Calculated properties

compound  symmetry  case  functional  remark  formation energy with Fermi level at valence band top (charge 0) [eV]  formation energy with Fermi level at valence band top (charge -1) [eV]  formation energy with Fermi level at valence band top (charge -2) [eV]  formation energy with Fermi level at valence band top (charge -3) [eV]  formation energy with Fermi level at valence band top (charge -4) [eV]
PtAs2  Pa-3  Pt vacancy, in the growth that favours it most  r2SCAN with HSE06 band edges  further charges may be stable  4.17  4.23  4.47  4.82  5.30